Simulation summary

TaRhNiZn (#119), Nb atom occupying a Ta lattice site, 1 out of 8 by DFT-PBEsol (remark: doubtful: the average over energy may be far from the value at the Fermi level itself, and can even change the other way) → density of states within about 0.4 eV of the Fermi level 0.567 states/eV per atom
RbNbI2Cl4 (#2) by DFT-HSE06 (remark: doubtful) → hole mass (harmonic mean over directions) 1.479 m_e
Ba3As (#166) by DFT-PBEsol (remark: without LO-TO splitting) → highest zone-center phonon frequency 137 cm-1
HfMnInS3 (#63), neutral missing Mn atom, 36-atom simulation cell, with respect to the elemental phases by MACE-MPA-0 (machine-learned potential) (remark: not the ground state) → formation energy 0.15 eV
(001) Ca2LaCu4Ga2 surface (#12), film 16.1 angstroms in thickness by DFT-PBEsol → work function 2.76 eV
MnHfAs2 (#164), neutral missing Mn atom, 32 atoms per supercell by DFT-r2SCAN → mean outward shift of the defect site's first shell of neighbours 0.059 Å, largest shift of a host atom 0.134 Å
Cs2AuMnBr6 (#139) by DFT-HSE06 → theoretical widest gap near the Fermi level 1.195 eV, theoretical gap between filled and empty levels 0.735 eV, largest spin moment on one atom 4.122 μB
V6RhGa (Pm-3), neutral V vacancy, 32-atom cell by DFT-r2SCAN → mean outward shift of the defect site's first shell of neighbours -0.012 Å, largest shift of a host atom 0.129 Å
(010) MgIn2 surface (#8), film 5.0 angstroms in thickness by WC (remark: doubtful: it includes the strain energy of another functional's geometry) → surface energy 0.61 J/m2
hexagonal W2N3, C atom occupying a N lattice site (3-fold site), 1 out of 24 by r2SCAN+rVV10 → density of states within about 0.4 eV of the Fermi level 0.355 states/eV per atom
HfNbSeTe3 (#6) by rVV10 → density of states within about 0.4 eV of the Fermi level 0.540 states/eV per atom
(100) PdAu4Ag3 surface (#139), film 6.1 angstroms in thickness by r2SCAN+SOC (remark: doubtful: it includes the strain energy of another functional's geometry) → surface energy 1.18 J/m2
TaRhCoZn (#119) by rev-vdW-DF2 (remark: doubtful: it includes the strain energy of another functional's geometry) → formation energy -0.39 eV/atom
ZnAl2Se3Te (P1), neutral Al vacancy (site 2 of 2), 35-atom cell, from the pure elements by DFT-r2SCAN → formation energy 4.61 eV
(100) Ca2SnO4 surface (#55), film 8.6 angstroms in thickness by DFT-HSE06 → ionization energy 6.54 eV
WFe4Zn (#216), neutral missing Zn atom, 24-atom simulation cell, with respect to the elemental phases by OFR2 (remark: doubtful: it includes the strain energy of another functional's geometry) → formation energy 2.61 eV
Hf2Ti3CN4 (I4mm), (110) surface, 8.7 Å film by DFT-r2SCAN → work function 2.55 eV
(100) TaAu5 surface (#12), film 17.9 angstroms in thickness by r2SCAN+SOC → density of states within about 0.2 eV of the Fermi level 0.436 states/eV per atom
YbBi2O4Br (#123) by mTASK → density of states within about 0.4 eV of the Fermi level 0.349 states/eV per atom
Sr2AuZn4Ge3 (C222), Ca substituting for Sr, 1 in 6 by optB88-vdW → density of states within about 0.4 eV of the Fermi level 0.323 states/eV per atom
Ba2AgCu (R3m), (11-20) surface, 4.6 Å film by AM05 → work function 1.82 eV
MoVSe4 (#51) by HSE06+D3(BJ) → theoretical band gap 0.00 eV
(11-20) AlB2-type TaB2 surface, film 7.7 angstroms in thickness by BLYP → density of states within about 0.2 eV of the Fermi level 0.237 states/eV per atom
HfFePtAl (F-43m), (110) surface, 4.4 Å film by DFT-HSE06 → net magnetic moment 0.37 μB/atom